Crystal & System & Functional & Remark & Result \\
\hline
the aqueous cleavage of the B-O bond of B(OH)F-OSi(OH)3 (a cluster model of borosilicate glass) by HF & 3 further explicit waters, etchant at 1 mol/L, associative path & r2SCAN-D4/SMD//B3LYP-D4 & this method missed its lab check; the change with temperature is unreliable & log₁₀(k$_{TST}$/s⁻¹) per bond (80 °C, [etchant] = 1 M) 5.9 \\
aqueous reaction of [B(OH)$_{3}$-F]⁻ with OH⁻ that breaks the B–F bond & explicit solvation by 3 extra waters, 1 molar etchant, dissociative channel & DLPNO-CCSD(T)/CBS//B3LYP-D4 plus ωB97M-V/SMD solvation & this method missed its lab check; the change with temperature is unreliable; continuum solvation is poor at so high a charge & log₁₀(k$_{TST}$/s⁻¹) per bond (80 °C, [etchant] = 1 M) 1.4 \\
the aqueous cleavage of the Si-O bond of SiF3-OSiH3 (a cluster model of SiO2) by H2F3⁻ & 3 further explicit waters, etchant at 1 mol/L, associative path & PBE0-D3(BJ)/SMD//B3LYP-D4 & this method missed its lab check; the change with temperature is unreliable & log₁₀(k$_{TST}$/s⁻¹) per bond (80 °C, [etchant] = 1 M) 6.5 \\
F⁻-induced rupture of the Si–Si bond in the model SiGe cluster SiH$_{2}$(OH)-Si(GeH$_{3}$)$_{3}$ in water & 3 added explicit waters, c(etchant) = 1 mol/L, along the associative path & PBE0-D3(BJ)/SMD//B3LYP-D4 & this method missed its lab check; the change with temperature is unreliable & log₁₀(k$_{TST}$/s⁻¹) per bond (80 °C, [etchant] = 1 M) 4.4 \\
reaction of HF$_{2}$⁻(aq) with the low-k SiOCH model cluster Si(OSiH$_{3}$)$_{3}$-CH$_{3}$ that cleaves the Si–C bond & 3 added explicit waters, c(etchant) = 1 mol/L, along the associative path & DLPNO-CCSD(T)/CBS//B3LYP-D4 plus ωB97M-V/SMD solvation & this method missed its lab check; the change with temperature is unreliable & log₁₀(k$_{TST}$/s⁻¹) per bond (80 °C, [etchant] = 1 M) -13.6 \\
Ge–H bond oxidation in GeH(GeH$_{3}$)(OH)-H (germanium cluster model) by aqueous H$_{2}$O$_{2}$ & oxidation by a one-step mechanism, 1 mol dm⁻³ etchant, 3 explicit water molecules added & PBE0-D3(BJ)/SMD//B3LYP-D4 & this method missed its lab check; the change with temperature is unreliable; B3LYP-D4 and ωB97M-V disagree, so the saddle may be misplaced; ωB97M-V's barriers for Ge and SiGe are far above those from measured etch rates & log₁₀(k$_{TST}$/s⁻¹) per bond (80 °C, [etchant] = 1 M) -6.9 \\
oxidation of the Si–H bond in the silicon cluster model SiH(SiH$_{3}$)$_{2}$–H by aqueous Br$_{2}$ & oxidation by a one-step mechanism, 1 mol dm⁻³ etchant, 3 explicit water molecules added & LC-ωPBE-D3(BJ)/SMD//B3LYP-D4 & this method missed its lab check; the change with temperature is unreliable; rough, as its top isn't a saddle & log₁₀(k$_{TST}$/s⁻¹) per bond (80 °C, [etchant] = 1 M) 5.4 \\
wet-etch step in which aqueous OH⁻ breaks the Hf-O bond of the HfO$_{2}$ cluster model Hf(OH)$_{2}$F-OHf(OH)$_{3}$ & 3 extra explicit H2O, [etchant] = 1 M, hydrolysis pathway & PBE0-D3(BJ)/SMD//B3LYP-D4 & this method missed its lab check; the change with temperature is unreliable; the metal has fewer neighbors than in many solids, so may react far more easily than its film; the metal may hold too few waters; ωB97M-V's barriers on metals are below measured ones; forms with a further bridge, which can be much lower, were left out & log₁₀(k$_{TST}$/s⁻¹) per bond (80 °C, [etchant] = 1 M) 5.2 \\
reaction of the F⁻ ion with SiH$_{2}$(SiH$_{3}$)-H (a cluster model of Si) in water that breaks the Si-H bond & 3 added explicit waters, c(etchant) = 1 mol/L, along the associative path & r2SCAN-D4/SMD//B3LYP-D4 & this method missed its lab check; the change with temperature is unreliable & log₁₀(k$_{TST}$/s⁻¹) per bond (80 °C, [etchant] = 1 M) -2.8 \\
OH⁻-induced Si–N bond scission at the SiF$_{2}$-NH unit of the silicon nitride model ring SiF$_{2}$NH(SiH$_{2}$NH)$_{2}$ in water & 3 added explicit waters, c(etchant) = 1 mol/L, along the associative path & ωB97M-V/C-PCM//B3LYP-D4 & this method missed its lab check; the change with temperature is unreliable; ωB97M-V's Si-N barriers are far below those from measured etch rates & log₁₀(k$_{TST}$/s⁻¹) per bond (80 °C, [etchant] = 1 M) 3.7 \\
aqueous Ga–N oxidation reaction between H$_{2}$O$_{2}$ and the Ga(OH)$_{2}$(H$_{2}$O)–NH$_{2}$ molecular cluster model of GaN & reactants plus 3 explicit H2O, etchant conc. 1 M, multistep oxidative route & r2SCAN-D4/SMD//B3LYP-D4 & this method missed its lab check; the change with temperature is unreliable; the metal has fewer neighbors than in many solids, so may react far more easily than its film; the metal may hold too few waters; ωB97M-V's barriers on metals are below measured ones & log₁₀(k$_{TST}$/s⁻¹) per bond (80 °C, [etchant] = 1 M) -4.5 \\
breaking of the silicon–silicon bond in SiH$_{2}$(OH)-Si(SiH$_{3}$)$_{2}$GeH$_{3}$ (a molecular model of SiGe) by reaction with liquid water & 3 additional explicit water molecules, pure water, direct pathway without an adduct & r2SCAN-D4/SMD//B3LYP-D4 & this method missed its lab check; the change with temperature is unreliable & base-10 logarithm of the per-bond Eyring rate (s⁻¹) in neat water at 80 °C 1.4; base-10 logarithm of the per-bond Eyring rate (s⁻¹) in neat water at 160 °C 2.0 \\
the aqueous cleavage of the Si-C bond of Si(OSiH3)3-CH3 (a cluster model of a low-k organosilicate) by NH2O⁻ & 3 further explicit waters, etchant at 1 mol/L, associative path & r2SCAN-D4/SMD//B3LYP-D4 & this method missed its lab check; the change with temperature is unreliable; B3LYP-D4 and ωB97M-V disagree, so the saddle may be misplaced & log₁₀(k$_{TST}$/s⁻¹) per bond (80 °C, [etchant] = 1 M) -5.9 \\
HF-mediated Si–O bond scission in aqueous Si(OH)$_{3}$-OHf(OH)$_{3}$ (a molecular model of hafnium silicate) & 3 added explicit waters, c(etchant) = 1 mol/L, along the associative path & r2SCAN-D4/SMD//B3LYP-D4 & this method missed its lab check; the change with temperature is unreliable; the metal has fewer neighbors than in many solids, so may react far more easily than its film; the metal may hold too few waters; forms with a further bridge, which can be much lower, were left out & log₁₀(k$_{TST}$/s⁻¹) per bond (80 °C, [etchant] = 1 M) 4.6 \\
the aqueous oxidation of the Si-H bond of Si(SiH3)(SnH3)(OH)-H (a cluster model of SiGeSn) by H2O2 & 3 further explicit waters, etchant at 1 mol/L, one-step oxidation & LC-ωPBE-D3(BJ)/SMD//B3LYP-D4 & this method missed its lab check; the change with temperature is unreliable; B3LYP-D4 and ωB97M-V disagree, so the saddle may be misplaced; a lower path may exist & log₁₀(k$_{TST}$/s⁻¹) per bond (80 °C, [etchant] = 1 M) -15.9 \\
the aqueous cleavage of the Si-N bond of Si(OPO(OH)2)(OH)2-NHSiH3 (a cluster model of nitride in phosphoric acid) by HF2⁻ & 3 further explicit waters, etchant at 1 mol/L, associative path & LC-ωPBE-D3(BJ)/SMD//B3LYP-D4 & this method missed its lab check; the change with temperature is unreliable; ωB97M-V's Si-N barriers are far below those from measured etch rates & log₁₀(k$_{TST}$/s⁻¹) per bond (80 °C, [etchant] = 1 M) 8.7 \\
Ge–H bond oxidation in Ge(GeH$_{3}$)$_{3}$-H (germanium cluster model) by aqueous H$_{2}$O$_{2}$ & oxidation by a one-step mechanism, 1 mol dm⁻³ etchant, 3 explicit water molecules added & ωB97M-V/C-PCM//B3LYP-D4 & this method missed its lab check; the change with temperature is unreliable; B3LYP-D4 and ωB97M-V disagree, so the saddle may be misplaced; probably too high, as this functional overestimates saddles with a long O-O bond; ωB97M-V's barriers for Ge and SiGe are far above those from measured etch rates & log₁₀(k$_{TST}$/s⁻¹) per bond (80 °C, [etchant] = 1 M) -12.8 \\
aqueous cleavage of the Si-Cl bond of Si(OSiH3)(OH)2-Cl (a cluster model of SiO2 with leftover Cl) by F⁻ & 3 added explicit waters, c(etchant) = 1 mol/L, along the associative path & PBE0-D3(BJ)/SMD//B3LYP-D4 & this method missed its lab check; the change with temperature is unreliable & log₁₀(k$_{TST}$/s⁻¹) per bond (80 °C, [etchant] = 1 M) 6.6 \\
the aqueous cleavage of the Si-O bond of Si(OSiH3)(OH)2-OSiH3 (a cluster model of SiO2) by HF & 4 further explicit waters, etchant at 1 mol/L, associative path & LC-ωPBE-D3(BJ)/SMD//B3LYP-D4 & this method missed its lab check; the change with temperature is unreliable & log₁₀(k$_{TST}$/s⁻¹) per bond (80 °C, [etchant] = 1 M) 1.5 \\
the aqueous cleavage of the Si-H bond of SiH(SiH3)2-H (a cluster model of silicon) by water (helped by ethylenediamine) & 3 further explicit waters, etchant at 1 mol/L, associative path & LC-ωPBE-D3(BJ)/SMD//B3LYP-D4 & this method missed its lab check; the change with temperature is unreliable & log₁₀(k$_{TST}$/s⁻¹) per bond (80 °C, [etchant] = 1 M) -0.7 \\
HF-mediated Si–O bond scission in aqueous Si(OH)$_{3}$-OZr(OH)$_{3}$ (a molecular model of zirconium silicate) & 3 added explicit waters, c(etchant) = 1 mol/L, along the associative path & ωB97M-V/C-PCM//B3LYP-D4 & this method missed its lab check; the change with temperature is unreliable; the metal has fewer neighbors than in many solids, so may react far more easily than its film; the metal may hold too few waters; forms with a further bridge, which can be much lower, were left out & log₁₀(k$_{TST}$/s⁻¹) per bond (80 °C, [etchant] = 1 M) 2.7 \\
aqueous cleavage of the In-O bond of In(OH)2(H2O)-OSn(OH)3 (a cluster model of an oxide of In, Ga, Zn or Sn, such as IGZO or ITO) by OH⁻ & 3 extra explicit H2O, [etchant] = 1 M, hydrolysis pathway & r2SCAN-D4/SMD//B3LYP-D4 & this method missed its lab check; the change with temperature is unreliable; the metal has fewer neighbors than in many solids, so may react far more easily than its film; the metal may hold too few waters; ωB97M-V's barriers on metals are below measured ones; forms with a further bridge, which can be much lower, were left out & log₁₀(k$_{TST}$/s⁻¹) per bond (80 °C, [etchant] = 1 M) 6.7 \\
aqueous cleavage of the In-O bond of In(OH)2(H2O)-OZn(OH)(H2O)2 (a cluster model of an oxide of In, Ga, Zn or Sn, such as IGZO or ITO) by H2O2 (keeping its O-O bond) & extra explicit waters: 3, etchant: 1 M, path: new group binds to the metal first & PBE0-D3(BJ)/SMD//B3LYP-D4 & this method missed its lab check; the change with temperature is unreliable; the metal has fewer neighbors than in many solids, so may react far more easily than its film; the metal may hold too few waters; ωB97M-V's barriers on metals are below measured ones; forms with a further bridge, which can be much lower, were left out & log₁₀(k$_{TST}$/s⁻¹) per bond (80 °C, [etchant] = 1 M) 6.7 \\
aqueous reaction Si(CH$_{3}$)$_{3}$-OSi(CH$_{3}$)$_{3}$ + OH⁻ (Si–O bond scission) & 3 added explicit waters, c(etchant) = 1 mol/L, along the associative path & PBE0-D3(BJ)/SMD//B3LYP-D4 & this method missed its lab check; the change with temperature is unreliable & log₁₀(k$_{TST}$/s⁻¹) per bond (80 °C, [etchant] = 1 M) -2.9 \\